First-principles data

With r2SCAN, we obtain for an In atom (bonded to 6 O; 3.84 Å from the defect) at an O vacancy (charge 0; the missing O was bonded to 2 In and 2 Zn; nearest metals Zn at 1.6 Å, In at 1.9 Å, In at 2.2 Å, Zn at 2.4 Å and In at 3.5 Å) in In-Ga-Zn oxide (amorphous, 2:1:1 metal atomic ratio) (remark: not checked against measurements; a learned potential made the glass; with the core hole its sign may differ) an initial-state contribution to the In 1s binding energy shift from the average over In atoms in the defect-free film of 0.12 eV and a defect-induced initial-state shift in the In 1s binding energy of the same atom of 0.24 eV. Calculations on a vacancy–C defect pair (V_O–C_O) in α-Al2O3 (R-3c) (charge -1, spin 1/2, about C1 symmetry, nucleus: Al with 5 O at 1.85 to 1.99 Å, 3.27 Å from the atom with the most spin) with DD-PBE0 on HSE06 geometries yield a ²⁷Al C_Q of 6.25 MHz and a site spin magnetisation (Voronoi-cell integration) of 0.188 electrons. Calculations on the band of the Ge-O stretch of OH bonded to Ge and Hf (one mode per cell) at the reacting site after the step O-H* + HfCl4 → O-HfCl3* + HCl on OH/H-terminated Ge(100)-(2×1) (one of each per dimer, all OH on the same side of the dimer row) (1.3 nm² cell) with PBEsol (remark: the product may have lower forms) yield a band position (harmonic approximation) of 502 1/cm. With HSE06 on r2SCAN geometries, we obtain for a Ga atom (neighbours O at 1.87, 1.87, 1.92, 2.02 and 2.21 Å; nearest metal Zn at 2.91 Å; 2.2 Å from the defect) at interstitial H (charge 0; as H on metal; nearest metals Zn at 1.9 Å, In at 2.2 Å, Ga at 2.2 Å, Ga at 3.1 Å and Ga at 3.3 Å) in In-Ga-Zn oxide (amorphous, 1:3:2 metal atomic ratio) (remark: a learned potential made the glass; the structure isn't a minimum in HSE06; this method's Ga and In couplings were 30 to 70% too small in two measured radicals; the isotropic part lacks core polarization; this form is never the stable one in HSE06) an isotropic ⁶⁹Ga hyperfine interaction A_iso of -121 MHz, a smallest-magnitude principal component of the ⁶⁹Ga HFC tensor of -119 MHz, a principal ⁶⁹Ga hyperfine coupling constant of intermediate magnitude of -121 MHz and a ⁶⁹Ga hyperfine coupling A_zz (largest-magnitude principal value) of -124 MHz.